Formula	Case	Theory	Remark	Shortest bond length Ge-Ge [Å]	Longest bond length Ge-Ge [Å]	Bond length Ge-O (to the adsorbate) [Å]
unpassivated germanium (100) in the p(2×2) tilted-dimer structure	surface Ge atom (bonded to 2 Ge, and to O of the adsorbate; 0.8 Å below the adsorbate-free surface's top heavy atom) beside adsorbed atomic O, coverage 0.78 per nm²	r2SCAN+rVV10	a bond of the surface opens	2.43	2.44	1.74